| compound | space group | functional | remark | energy relative to the CsCl-type phase [meV atom⁻¹] |
|---|---|---|---|---|
| TiPd | R-3m, No. 166 | PET-MAD-S 1.6 (machine-learned potential) | - | 103.7 |
| CuZr | Cmcm, No. 63 | LAK | doubtful: it includes the strain energy of another functional's geometry | -41.38 |